DFT results

crystal, symmetry, system, theory, remark, result
VNbCN, "P3m1, No. 156", +1.5% biaxial strain in the (11-20) plane, DFT-PBE, -, "density of states within about 0.2 eV of the Fermi level 0.528 states/eV per atom; mean Fermi velocity 3.369 10⁵ m/s; energy relative to the unstrained cell 8.389 meV/atom; mean in-plane stress, positive in tension 8.987 GPa"
Fe2Pt3Ni3, "P4mm, No. 99", -, PET-OMat-S (machine-learned potential), without LO-TO splitting, top optical phonon 250 cm⁻¹
Sr2HfTiO6, P4/mmm, at 12 GPa, DFT-PBEsol, -, volume 12.1 Å³ per atom
Zn3Ge3As4F4, "Imm2, No. 44", -, DFT-PBE, -, density 4.424 g/cm³; mean distance to the nearest neighbour 2.169 Å; lattice constant a 7.898 Å; lattice constant b 7.975 Å; lattice constant c 9.412 Å; mean distance from the As site to its 4 nearest neighbours 2.551 Å
Pd4Al3Pb, "R3, No. 146", -, SCAN, doubtful: it includes the strain energy of another functional's geometry, energy of formation -0.75 eV per atom
InGaAlAs3, "P6_3mc, No. 186", -, PET-OMat-S (machine-learned potential), -, energy of formation -0.32 eV per atom
SiGe, P63/mmc, -, DFT (r2SCAN), -, density of states within about 0.2 eV of the Fermi level 0.341 states/eV per atom; mean Fermi velocity 11.61 10⁵ m/s; shear modulus (Hill average) 33.71 GPa; Young's modulus (Hill average) 88.92 GPa; energy relative to the P-3m1 structure 437.5 meV/atom; Poisson's ratio (Hill average) 0.319
LaYbTi2O6, "P4/mmm, No. 123", -, DFT (r2SCAN), -, density of states within about 0.2 eV of the Fermi level 0.261 states/eV per atom
Ge2CO6, C222, -, MACE-MPA-0 (machine-learned potential), -, volume 13.4 Å³ per atom
ordered Mg0.25Zn0.75Se, "P3m1, No. 156", +3% biaxial strain in the (0001) plane, DFT (LDA), -, volume 23.5 Å³ per atom
Pd8PI, P-4, -, optB86b-vdW, -, density of states within about 0.2 eV of the Fermi level 0.483 states/eV per atom
ordered AlP0.8As0.2, "Imm2, No. 44", -, PBE+D3(BJ), -, volume 20.8 Å³ per atom